Simulation summary

monoclinic HfO2 in P21/c, Mo on Hf's site, net spin 2 μB at charge 0 and 3 μB at charge -1 by HSE06 hybrid DFT (remark: the host also self-traps holes; such energies were too low in their lab check) => vertical emission energy if radiative (hole capture at charge -1) 2.66 eV, vertical photoionization energy (hole release from charge 0) 5.40 eV
4H-SiC in P63mc, As on Si's site next to a vacancy of C, on the hexagonal site of Si and the quasi-cubic site of C, net spin 0 μB at charge +3 and 1 μB at charge +2 by DD-r2SCAN (remark: the pair isn't bound at some charges; such values missed their lab check) => vertical emission energy if radiative (electron capture at charge +3) 2.14 eV, vertical photoionization energy (electron release from charge +2) 3.20 eV, vertical emission energy if radiative (hole capture at charge +2) 0.31 eV, vertical photoionization energy (hole release from charge +3) 1.37 eV
β-Si3N4, antimony-for-silicon substitution (Sb_{Si}), total spin moment of 0 μB in the -1 charge state and 1 μB in the -2 charge state by DD-r2SCAN (remark: it has rearranged away from the named sites; such values missed their lab check) => vertical emission energy if radiative (electron capture at charge -1) 0.26 eV, vertical photoionization energy (electron release from charge -2) 2.44 eV, vertical emission energy if radiative (hole capture at charge -2) 4.51 eV, vertical photoionization energy (hole release from charge -1) 6.69 eV
wurtzite GaN in P63mc, Ag on Ga's site, net spin 3 μB at charge +1 and 2 μB at charge 0 by HSE06 hybrid DFT (remark: such energies were too low in their lab check) => vertical emission energy if radiative (electron capture at charge +1) 2.17 eV, vertical photoionization energy (electron release from charge 0) 2.90 eV, vertical emission energy if radiative (hole capture at charge 0) 0.31 eV, vertical photoionization energy (hole release from charge +1) 1.04 eV